Calculated properties

compound, space group, theory, real dielectric function ε1(633 nm), ε2 at 633 nm
BaCaCuSi3, Fmmm, r²SCAN, 8.5, 12
BaNi9P5, P6_3/mmc, r²SCAN, 1.4, 20
LaYAg4, Cmmm, r²SCAN, -0.67, 21
CuHg2GaSe4, I-42m, r2SCAN+rVV10, 10, 9.3
BaPd2SnS4, I-42m, r²SCAN, 3.3, 6.7
CoZnGe, P4_2/mmc, r²SCAN, 3.7, 6.4
Mg8Au2In3, Cmmm, r²SCAN, -18, 19
RuRh4In5, P4/mmm, r²SCAN, 0.54, 17
La2NiPt3P4, P-4m2, r²SCAN, 4.4, 14
Sr3AgAl3, C2/m, r²SCAN, -3.7, 13
ZrGaSn, Cmcm, r²SCAN, 6.7, 28
ScTi5Ir6, Immm, r²SCAN, 15, 31